Calculated properties

Compound & Symmetry & Theory & Remark & Energy of mixing from BaCa2Br6 and BaCa2I6 in the P-31m structure [meV/atom] \\
\hline
monoclinic BaCa$_{2}$I$_{2}$Br$_{4}$ & C2 & HSE06 & doubtful: it includes the strain energy of another functional's geometry & 1.342 \\